## second saddle point along the reaction path for W–O bond rupture by HF in water-solvated WO2(OH)-OWO2OH (cluster model for WO3), 4 further explicit waters, etchant at 1 mol/L, a path on which the metal first binds the new group; at this point: W-O breaks
ωB97M-V/SMD//B3LYP-D4 results
charge of the central W in Knizia's intrinsic atomic orbital scheme: 2.14 e
charge of the departing O atom in the intrinsic atomic orbital basis: -0.71 e